Simulation summary

Ba2TaGeO6 (P4/mmm), on the lattice of Ba2TaSnO6 / DFT-r2SCAN / mean nearest-neighbor separation: 2.198 angstrom / avg. NN distance at the Ge site (6 neighbors): 2.134 angstrom